Calculated properties

[PBEsol, quasi-harmonic to first order] triclinic TaLu3O4N2 (P1, triclinic): average linear thermal expansion coefficient at 300 K (PBEsol) = 6.5 ppm/°C, average linear thermal expansion coefficient from 300 to 1000 K calculated with PBEsol = 7.5 ppm/°C, thermodynamic Gruneisen parameter γ_th from PBEsol at T = 300 K = 1.31, PBEsol thermal pressure coefficient at 300 K = 3.20 MPa/K
[PBEsol, quasi-harmonic to first order] orthorhombic InNaK2As2 (Ibam, orthorhombic): average linear thermal expansion coefficient at 300 K (PBEsol) = 27.5 ppm/°C, thermodynamic Gruneisen parameter γ_th from PBEsol at T = 300 K = 1.30, PBEsol thermal pressure coefficient at 300 K = 1.80 MPa/K
[PBEsol, quasi-harmonic to first order] Ta3BN (Pnma): average linear thermal expansion coefficient at 300 K (PBEsol) = 5.1 ppm/°C, average linear thermal expansion coefficient from 300 to 1000 K calculated with PBEsol = 6.0 ppm/°C, thermodynamic Gruneisen parameter γ_th from PBEsol at T = 300 K = 1.68
[PBEsol, quasi-harmonic to first order] Ca2Zn2HfN4 (R-3m): average linear thermal expansion coefficient at 300 K (PBEsol) = 12.2 ppm/°C, average linear thermal expansion coefficient from 300 to 1000 K calculated with PBEsol = 13.5 ppm/°C, thermodynamic Gruneisen parameter γ_th from PBEsol at T = 300 K = 2.02, PBEsol thermal pressure coefficient at 300 K = 5.49 MPa/K
[PBEsol, quasi-harmonic to first order] calcite-type scandium borate: average linear thermal expansion coefficient at 300 K (PBEsol) = 5.1 ppm/°C, average linear thermal expansion coefficient from 300 to 1000 K calculated with PBEsol = 6.6 ppm/°C, thermodynamic Gruneisen parameter γ_th from PBEsol at T = 300 K = 0.94; vs measured: linear thermal expansion coefficient 1.24 10⁻⁶/K (calcite type, in the basal plane, 298 K)
[PBEsol, quasi-harmonic to first order] cubic GaTlCs2F6 (Fm-3m, cubic): average linear thermal expansion coefficient at 300 K (PBEsol) = 27.3 ppm/°C, thermodynamic Gruneisen parameter γ_th from PBEsol at T = 300 K = 1.61, PBEsol thermal pressure coefficient at 300 K = 3.18 MPa/K
[PBEsol, quasi-harmonic to first order] monoclinic Cu3Li5S4 (Pm, monoclinic): average linear thermal expansion coefficient at 300 K (PBEsol) = 25.9 ppm/°C, thermodynamic Gruneisen parameter γ_th from PBEsol at T = 300 K = 1.83, PBEsol thermal pressure coefficient at 300 K = 5.01 MPa/K
[PBEsol, quasi-harmonic to first order] hexagonal GaIr2Pa (P6_3/mmc, hexagonal): average linear thermal expansion coefficient at 300 K (PBEsol) = 8.7 ppm/°C, average linear thermal expansion coefficient from 300 to 1000 K calculated with PBEsol = 9.0 ppm/°C, thermodynamic Gruneisen parameter γ_th from PBEsol at T = 300 K = 2.35, PBEsol thermal pressure coefficient at 300 K = 5.38 MPa/K